Simulation summary

Task: estimate the DFT-r2SCAN result for C on the Si site at the (103)[010] symmetric tilt grain boundary in C11b WSi2 (X_Si substitutional at the GB, distance to GB plane 1.0 Å, one X atom per 1.00 nm²) (remark: not checked against measurements; the solute relaxes over 1 Å off that site).
Answer: E_seg relative to a substitutional site in bulk WSi2 (negative if bound) -1.20 eV

Task: estimate the RPBE result for As on the Si site at the coincidence interface between tetragonal WSi2(110) and Ti-terminated TiN(111) (solute coverage 1 atom per 0.71 nm², 4:9 coincidence cell, 0.2° rotation, TiN strained 1.2% and 0.4%) (remark: not checked against measurements; an idealized interface, with no sites tried inside the TiN).
Answer: segregation energy at the most stable site, relative to a substitutional site in bulk WSi2 (negative = favorable segregation) -0.60 eV